First-principles data

A Ga-site vacancy paired with a Sc dopant on a Ga site (V_Ga–Sc_Ga) in hexagonal gallium nitride (N↑ − N↓ equivalent to 3 μB at q = 0 and 2 μB at q = -1) was studied in r²SCAN (remark: the spin is unsure; such barriers missed their lab check, and real ones can be far lower), where its electron capture barrier from Marcus theory (initial charge state 0) equals 0.79 eV and its activation barrier for capture of a hole at charge -1, Marcus model equals 0.13 eV. Within GGA-PBEsol, the perovskite polymorph of SrHfO3 ((001) film, -1% epitaxial strain, P21/m phase, pseudocubic a ≤ b, monodomain, at constant strain and T = 0 K) (remark: not checked against measurements) is found to have an out-of-plane dielectric constant between fields of ±1 MV/cm of 31.4, a P_ind normal to the film (E = 1 MV/cm) of 2.69 μC/cm² and a stored energy density U (E = 1 MV/cm, out of plane) of 1.35 J/cm³. Within PBE0-D3(BJ), the gas-phase reaction SeCl(NEtMe) → SeCl + NEtMe is found to have a Se-N bond length to the leaving ligand in the reactant of 1.780 Å, a Wiberg-Mayer bond order to the leaving group (total) of 1.09, a relaxed force constant of the breaking bond of 342 N/m, a total Bader charge of the departing ligand in the reactant complex of -0.27 e and an electronic dissociation energy to unrelaxed fragments of 260 kJ/mol. Within rev-vdW-DF2 with HSE06 band edges, Cr at an interstitial site (Cr_i) in 2H-molybdenum disulfide (Δμi = 0 for all elements, relative to the elemental phases) (remark: a lower state may be missing; not checked against measurements) is found to have a formation energy for EF in the middle of the band gap of 1.69 eV and a favoured charge state with the Fermi energy at the middle of the band gap of 1 e. Within r2SCAN+rVV10 on rev-vdW-DF2 geometries, an ordered monolayer of the phosphonic acid C12H27O3P (R-PO(OH)2 → RPO3* + H2, R = dodecyl) on bare Au(111) substrate (packing density 4.58 molecules/nm², 1 per supercell) (remark: not checked against measurements; without the herringbone reconstruction) is found to have an energy change per molecule on reaction of the gas with the uncoated surface (negative if energy is released) of 0.26 eV and a work function of the bare surface of 5.25 eV. Within r2SCAN on r2SCAN+rVV10 geometries, a Cl atom (bonded to Mo, and to Cu of the surface; one of 2 alike) of intact adsorbed MoCl5 on adsorbate-free Cu(111) (θ = 1.14 nm⁻²) is found to have a ground-state QTAIM charge of Cl of -0.54 e. Within r²SCAN, a substitutional Ta atom (Ta_Ru) in hcp ruthenium in P63/mmc (remark: the same calculation in PBEsol missed its lab check) is found to have an algebraically smallest eigenvalue of Pij, the elastic dipole tensor (positive if the crystal expands) of 7.9 eV, an intermediate eigenvalue of the elastic dipole tensor (positive for lattice expansion) of 7.9 eV and a highest principal component of the elastic dipole tensor, P_max (positive for expansion of the host) of 10.5 eV. a free pair of neutral xenon atoms (lowest electronic state found, head-on collision, vs. center-of-mass energy) was studied in scalar-relativistic Hartree-Fock (remark: the same calculation in r2SCAN missed its lab check on noble gases' repulsion below 80 eV), where its r_min at 1000 eV equals 0.761 Å and its r_min at 3000 eV equals 0.541 Å.